DFT results

A titanium dopant on a zirconium site (Ti(Zr)) in monoclinic ZrO2 (P21/c) (charge +2, spin 1, about C1 symmetry, nucleus: Zr with 7 O at 2.02 to 2.33 Å, 2.33 Å from the atom with the most spin) was studied in DFT-HSE06 (remark: hardly checked against measurements for such a metal; a lower, rearranged state exists; the isotropic part lacks core polarization), where its axial ⁹¹Zr hyperfine coupling b (A∥ = a + 2b) equals -0.20 MHz.